* amorphous SiO2 with 4.1×10¹⁴ OH/cm², reaction O-H* + Ru(chd)(CO)3 → O-Ru(CO)3(chd·H)* (Ru(chd)(CO)3 = tricarbonyl(1,3-cyclohexadiene)ruthenium) at a full inhibitor layer of trimethoxy(propyl)silane (bound by Si(nPr)(OMe)3 + H* → SiC5H13O2* + CH4O; 2.8 per nm²), cell footprint 1.45 nm², gas pressure set to 10 Pa: transition-state theory on rev-vdW-DF2//r2SCAN+rVV10 (remark: not checked against measurements; from a constrained structure, not a true saddle; one patch of a glass that a learned potential made; the slab has a lower form; with estimated vibrations) log10 of the forward rate constant from the adsorbed state (s⁻¹) at 250 °C -45.2